DFT results

substitutional nitrogen (N_O) with additional fluorine near the a-SiO$_{2}$/a-InGaZnO$_{4}$ heterointerface, at a depth of 3.0 Å in amorphous InGaZnO$_{4}$ from interface 1 / TASK (remark: one site in one model; one charge is only metastable; the glass itself may hold the carrier; includes a wider rearrangement of the stack; an unsure charge correction; its depth differs with its charge; the same calculation in HSE06 missed its lab check) / transition level above valence band of amorphous InGaZnO4 (+6/+4): -0.87 eV / transition level above valence band of amorphous InGaZnO4 (+4/+3): 3.06 eV